According to TM, sulfur substituting for fluorine in SrCaNF in R3m (on 1 of 13 sublattice sites) has a total magnetization of the cell of 1 μB and a maximum site-projected spin moment of 0.090 μB.

At the PET-OMAD-S (machine-learned potential) level, neutral sulfur on the tin site (site 1 of 2) in PbSnSSe in Cm (pure-element reservoirs, 36-atom supercell) shows an E_f of 1.74 eV.